r2SCAN run on Sr2Al2SiO7 [P21] finished: electron Fröhlich coupling constant = 2.39, electron polaron binding energy = 146 meV, m*_pol (electron) = 0.71 m_0, hole–LO-phonon Fröhlich coupling αh = 9.22, averaged LO-phonon energy ELO = 59 meV
r2SCAN+rVV10 run on Nb3S2 [I4/mmm] finished: formation enthalpy = -0.89 eV atom⁻¹